Computed values

cubic aluminium (space group Fm-3m), silver as a solute on the (111) face, (332) vicinal, no reconstruction, step B (close-packed, triangular microfacet), 13.1 Å terraces, 1 Ag/8.5 Å of step, vs. first-layer Ag_Al at mid-terrace / r2SCAN+rVV10 on rescaled PBEsol geometries (remark: not checked against measurements; sensitive to the k-mesh) / site energy for substitution of a step-edge Al atom: -0.25 eV / substitutional site energy at a surface-layer Al position at the step bottom: 0.07 eV / relative energy of the step-bound adatom configuration (additional Al atom taken at the bulk energy per atom): 0.04 eV / site energy of the solute adsorbed on the terrace, with a bulk reservoir for the extra aluminum atom: 0.82 eV
Ir (space group Fm-3m), solute Ru on the (111) surface, unreconstructed, with the B step (close-packed, with a triangular microfacet), on the vicinal (332) surface with terraces 12.5 Å wide, one Ru per 8.1 Å of step, relative to Ru in place of a top-layer Ir atom in the terrace's middle / RPBE on rescaled PBEsol geometries (remark: not checked against measurements) / site energy for substitution of a step-edge Ir atom: -0.04 eV / substitutional site energy at a surface-layer Ir position at the step bottom: -0.12 eV / relative energy of the step-bound adatom configuration (additional Ir atom taken at the bulk energy per atom): 0.66 eV / site energy of the solute adsorbed on the terrace, with a bulk reservoir for the extra iridium atom: 1.43 eV
cubic copper (space group Fm-3m), platinum as a solute on the (111) face, (332) vicinal, no reconstruction, step B (close-packed, triangular microfacet), 11.7 Å terraces, 1 Pt/7.6 Å of step, vs. first-layer Pt_Cu at mid-terrace / r2SCAN+rVV10 on rescaled PBEsol geometries (remark: not checked against measurements) / site energy for substitution of a step-edge Cu atom: 0.25 eV / substitutional site energy at a surface-layer Cu position at the step bottom: -0.03 eV / relative energy of the step-bound adatom configuration (additional Cu atom taken at the bulk energy per atom): 0.95 eV / site energy of the solute adsorbed on the terrace, with a bulk reservoir for the extra copper atom: 1.99 eV
Al3Sc (space group Pm-3m), Mg on Al's site at the coherent twin boundary on (111), a mirror twin, relative to its site in the bulk / RPBE on rescaled r2SCAN geometries (VASP) (remark: not checked against measurements; the reference site may not be converged) / segregation energy at a site with 8 aluminum and 4 scandium neighbours, 0.0 Å from the fault centre: 0.039 eV / segregation energy at a site with 8 aluminum and 4 scandium neighbours, 2.3 Å from the fault centre: 0.015 eV